First-principles data

compound	symmetry	case	functional	result
ordered Al0.25Sc0.25In0.5N	P2/m	-	GGA-PBEsol	lowest optical phonon frequency at Γ (imaginary shown as negative) 124.3 cm-1; average electronic part of the relative permittivity 8.656; average κ_L at 300 K 5.651 W m-1 K-1; direction-averaged lattice contribution to the thermal conductivity at 300 K with every element isotopically pure 5.653 W m-1 K-1; polarization-averaged long-wavelength refractive index 2.942
MgCuP	F-43m	-	MACE-MPA-0+D3(BJ) (machine-learned potential)	lowest optical phonon frequency at Γ (imaginary shown as negative) 181.0 cm-1
chalcopyrite CuGaS2	I-42d	-	r²SCAN	lowest optical phonon frequency at Γ (imaginary shown as negative) 83.69 cm-1
ordered Ta1.5Nb0.5Rh2In	Amm2	(010) biaxial strain, ε_∥ = +1.6%, ε_⊥ = 0	GGA-PBEsol	lowest optical phonon frequency at Γ (imaginary shown as negative) 69.64 cm-1
Ta3Sb	Pm-3n	-	HSE	lowest optical phonon frequency at Γ (imaginary shown as negative) 90.83 cm-1
SrAg2PbS4	I-42m	-	GGA-PBEsol	lowest optical phonon frequency at Γ (imaginary shown as negative) 53.11 cm-1
Zn5S4Se	R3m	-	GGA-PBEsol	lowest optical phonon frequency at Γ (imaginary shown as negative) 43.07 cm-1; average electronic part of the relative permittivity 6.356; polarization-averaged long-wavelength refractive index 2.521
Mo4Pt3Ag	Cmm2	-	EAM (force field)	lowest optical phonon frequency at Γ (imaginary shown as negative) 43.85 cm-1
Ni2Cu2Ge	P-3m1	-	SevenNet-0 (machine-learned potential)	lowest optical phonon frequency at Γ (imaginary shown as negative) 84.72 cm-1
HfTiCN	P2/m	-	GGA-PBEsol	lowest optical phonon frequency at Γ (imaginary shown as negative) 121.3 cm-1; electron-phonon coupling parameter 0.458; conduction-electron mean free path at 300 K 7.118 nm
fluorite-type PtSn2	-	(111) biaxial strain, ε_∥ = +2%, ε_⊥ = 0	HSE	lowest optical phonon frequency at Γ (imaginary shown as negative) 114.2 cm-1
RuWO5	Amm2	-	GGA-PBEsol	lowest optical phonon frequency at Γ (imaginary shown as negative) 64.60 cm-1
La2BiO2	I4/mmm	-0.8% biaxial strain in the (001) plane	GGA-PBEsol	lowest optical phonon frequency at Γ (imaginary shown as negative) 63.04 cm-1
tetragonal Cu3AsS4	-	-	MACE-MPA-0 (machine-learned potential)	lowest optical phonon frequency at Γ (imaginary shown as negative) 77.98 cm-1
BaAg2SnS2Se2	C2	(001) biaxial strain, ε_∥ = +2%, ε_⊥ = 0	HSE	lowest optical phonon frequency at Γ (imaginary shown as negative) 30.44 cm-1
Mg2STe	P3m1	+2.25% biaxial strain in the (0001) plane	CAM-B3LYP	lowest optical phonon frequency at Γ (imaginary shown as negative) 74.98 cm-1
MoNiAl2	Fm-3m	-	EAM (force field)	lowest optical phonon frequency at Γ (imaginary shown as negative) 163.2 cm-1
ordered In0.6Al0.4P0.6As0.4	Imm2	keeping the In3Ga2P3As2 lattice	MACE-MPA-0 (machine-learned potential)	lowest optical phonon frequency at Γ (imaginary shown as negative) 54.30 cm-1
ordered Sn0.2Ge0.8S0.4Te0.6	Cm	-	GGA-PBEsol	lowest optical phonon frequency at Γ (imaginary shown as negative) 16.37 cm-1
tetradymite (Bi2Te2S)	R-3m	-	rev-vdW-DF2	lowest optical phonon frequency at Γ (imaginary shown as negative) 39.00 cm-1
Sr2SbH	P4/nmm	-	PET-MAD-S 1.6 (machine-learned potential)	lowest optical phonon frequency at Γ (imaginary shown as negative) 56.30 cm-1
TiPd2	I4/mmm	uniaxially strained by -2% along [001]	PET-MAD-S 1.6 (machine-learned potential)	lowest optical phonon frequency at Γ (imaginary shown as negative) 141.4 cm-1
SrAuZn2Sn	I4mm	-	SevenNet-l3i5 (machine-learned potential)	lowest optical phonon frequency at Γ (imaginary shown as negative) 19.15 cm-1
RbMnSe2	I-4m2	-	PET-OMat-S (machine-learned potential)	lowest optical phonon frequency at Γ (imaginary shown as negative) 67.43 cm-1
SrPtSb2	Cmmm	-	HISS	lowest optical phonon frequency at Γ (imaginary shown as negative) 69.14 cm-1
XeBr2	I4/mmm	-	rVV10	lowest optical phonon frequency at Γ (imaginary shown as negative) 57.96 cm-1
Cd8S3SeTe4	P3m1	-	r²SCAN	lowest optical phonon frequency at Γ (imaginary shown as negative) 15.76 cm-1; average κ_L at 300 K 3.482 W m-1 K-1; in-plane (⊥ c) lattice thermal conductivity at 300 K 3.693 W m-1 K-1; phonon thermal conductivity along the c-axis at 300 K 3.061 W m-1 K-1; direction-averaged lattice contribution to the thermal conductivity at 300 K with every element isotopically pure 3.524 W m-1 K-1
Ni4HgSb	C2/m	-	r²SCAN	lowest optical phonon frequency at Γ (imaginary shown as negative) -49.19 cm-1
SrSn2Te3	P-3m1	-	GGA-PBEsol	lowest optical phonon frequency at Γ (imaginary shown as negative) 50.69 cm-1
InSn	P4/mmm	uniaxially strained by +1% along [100]	SevenNet-0 (machine-learned potential)	lowest optical phonon frequency at Γ (imaginary shown as negative) 20.00 cm-1
CuCd2InSe4	Cm	-	GGA-PBEsol	lowest optical phonon frequency at Γ (imaginary shown as negative) 35.33 cm-1
rock-salt PbSe	Fm-3m	-2.4% biaxial strain in the (110) plane	DFT-LDA	lowest optical phonon frequency at Γ (imaginary shown as negative) 51.84 cm-1